DFT results

Cs2GeSb2 (space group C2/c), Pb on the Ge site (Pb_Ge), substitution level 1/6; r2SCAN; substitution energy E_sub 0.19 eV
Mg4La2RhAg (space group Amm2), Y on the La site (Y_La) (13-fold site), substitution level 1/8; HSE06; substitution energy E_sub 0.15 eV
famatinite-type Cu3SbSe4, As on the Sb site (As_Sb), substitution level 1/4; HSE06 (remark: doubtful: it includes the strain energy of another functional's geometry); substitution energy E_sub 0.42 eV
L12 TiPd3 (space group Pm-3m), Cu substituting for Ti, 1 in 8; r2SCAN; substitution energy E_sub 1.55 eV
NiAg2CuO4 (space group P2/m), Mg on the Ni site (Mg_Ni), substitution level 1/4; r2SCAN (remark: doubtful); substitution energy E_sub -3.61 eV
anticotunnite Li2O, Si on the Li site (Si_Li) (4-fold site), substitution level 1/32; HSE06; substitution energy E_sub 3.99 eV
ZrTi2TaN4 (space group P2/m), Pb on the Zr site (Pb_Zr), substitution level 1/4; r2SCAN; substitution energy E_sub 7.97 eV
PtNi2Cu3Al6 (space group P4mm), Ag substituting for Ni (site 1 of 2), 1 in 8; HSE06 (remark: doubtful: it includes the strain energy of another functional's geometry); substitution energy E_sub 1.70 eV
La2Ni2Ga (space group C2/c), Cd substituting for Ga, 1 in 6; PBEsol; substitution energy E_sub 0.86 eV
CaAu2Zn2Ga2 (space group R-3m), Al on the Zn site (Al_Zn), substitution level 1/8; r2SCAN; substitution energy E_sub -0.33 eV
In7AlAs8 (space group I-4m2), Cd on the In site (Cd_In) (site 2 of 2), substitution level 1/14; r2SCAN (remark: doubtful); substitution energy E_sub 1.00 eV
LiCd2AlSe4 (space group I-4), Pb on the Al site (Pb_Al), substitution level 1/5; SevenNet-l3i5 (machine-learned potential); substitution energy E_sub 1.87 eV